With DFT-PBEsol, we obtain for monoclinic CdSrBa₂Ge₄Si (Cm) a mixing energy relative to Sr₃CdGe₄Si and Ba₃CdGe₄Si in the Cm structure of 2.208 meV atom⁻¹.